InGaZnO4 (indium gallium zinc oxide) (No. 10), antimony-for-gallium substitution (SbGa), ordered cation arrangement, net magnetization 1 μB (q = +1), 0 μB (q = 0) by HISS (remark: one charge is never the lowest (negative U); this method missed its lab check) → (1+/0) level relative to the valence band maximum 3.12 eV, (1+/0) level's depth below the conduction band minimum 0.92 eV